Simulation summary

| Formula | System | Method | Remark | E_final − [E(isolated neutral passivated site) + E(H2, gas)] [eV] |
|---|---|---|---|---|
| C_3≡Si• defect near the interface of SiO2 on the polar faces of 4H-SiC | 0.8 Å into the 4H-SiC from interface 1, the Si face, (0001), of 4H-SiC against SiO2, total charge 0, reaction: Si-H + H′2 → Si-H′ + HH′ | HISS | one path at one site in one model; an end point may not be fully relaxed; the products have a lower arrangement; the same calculation in HSE06 missed its lab check | 0.16 |